Computed values

Crystal  System  Functional  Remark  Energy change on reactive adsorption of the gas-phase molecule (negative if exothermic) [eV]
F<sub>2</sub> adsorbed on the clean, buckled-dimer Si(100)-p(2×2) surface  coverage 0.85 per nm², reacted: split into 2 × F (on Si), 1 F-F bond opened  r2SCAN+rVV10  this method missed its lab check  -9.72
acetylacetone (enol) adsorbed on amorphous SiO2 with 2.1 OSiMe3 and 2.1 OH per nm²  coverage 0.69 per nm², reacted: C6H11O2 (with CH3 from the surface, on Si)  HSE06-D3//r2SCAN+rVV10  not checked against measurements; one small patch, and a learned potential made the glass; the surface is metastable, as it has a lower form; other products may be lower  -1.12